r2SCAN predicts that ZrTa₂C (100) [Cmmm] has a work function of 4.4 eV.